Computed values

C<sub>2</sub>SiV<sub>5</sub> [I4/mcm], dilute Zr solute; r2SCAN; solution enthalpy ΔH<sub>sol</sub> of zirconium 0.69 eV; Zr solution enthalpy at saturation 1.59 eV; Zr solute misfit volume ΔV 8.5 Å3
C<sub>3</sub>Mo<sub>2</sub>V<sub>2</sub> [C2/m], dilute Zr solute; r2SCAN; solution enthalpy ΔH<sub>sol</sub> of zirconium -1.16 eV; Zr solution enthalpy at saturation 0.64 eV; Zr solute misfit volume ΔV 4.2 Å3
GaN<sub>2</sub>Ti<sub>4</sub> [Cmcm], dilute Zr solute; r2SCAN; solution enthalpy ΔH<sub>sol</sub> of zirconium -0.96 eV; Zr solution enthalpy at saturation -0.28 eV; Zr solute misfit volume ΔV 5.5 Å3
Hf<sub>4</sub>N<sub>3</sub> [R3m], dilute Zr solute; r2SCAN; solution enthalpy ΔH<sub>sol</sub> of zirconium -0.53 eV; Zr solution enthalpy at saturation 0.05 eV; Zr solute misfit volume ΔV 1.1 Å3
C<sub>3</sub>Ta<sub>2</sub>Ti [Immm], dilute Zr solute; r2SCAN; solution enthalpy ΔH<sub>sol</sub> of zirconium -1.92 eV; Zr solution enthalpy at saturation 0.27 eV; Zr solute misfit volume ΔV 5.3 Å3
CGaTa<sub>3</sub> [Cmcm], dilute Zr solute; r2SCAN; solution enthalpy ΔH<sub>sol</sub> of zirconium -0.80 eV; Zr solution enthalpy at saturation 0.67 eV; Zr solute misfit volume ΔV 4.1 Å3
β-WB [Cmcm], dilute Zr solute; r2SCAN; solution enthalpy ΔH<sub>sol</sub> of zirconium -1.38 eV; Zr solution enthalpy at saturation 0.77 eV; Zr solute misfit volume ΔV 4.3 Å3
CHfTi [C2/m], dilute Zr solute; r2SCAN; solution enthalpy ΔH<sub>sol</sub> of zirconium -0.01 eV; Zr solution enthalpy at saturation 0.01 eV; Zr solute misfit volume ΔV 4.2 Å3
B<sub>3</sub>V [C2/m], dilute Zr solute; r2SCAN; solution enthalpy ΔH<sub>sol</sub> of zirconium -0.12 eV; Zr solution enthalpy at saturation 3.07 eV; Zr solute misfit volume ΔV 9.4 Å3
hexagonal ditantalum nitride [P-31m], dilute Zr solute; r2SCAN; solution enthalpy ΔH<sub>sol</sub> of zirconium -0.99 eV; Zr solution enthalpy at saturation 0.21 eV; Zr solute misfit volume ΔV 3.2 Å3
CNTi<sub>2</sub> [P4/mmm], dilute Zr solute; r2SCAN; solution enthalpy ΔH<sub>sol</sub> of zirconium -1.65 eV; Zr solution enthalpy at saturation 0.47 eV; Zr solute misfit volume ΔV 6.0 Å3
ordered W<sub>0.875</sub>Mo<sub>0.125</sub> [R-3m], dilute Zr solute; r2SCAN; solution enthalpy ΔH<sub>sol</sub> of zirconium 0.13 eV; Zr solution enthalpy at saturation 0.53 eV; Zr solute misfit volume ΔV 4.6 Å3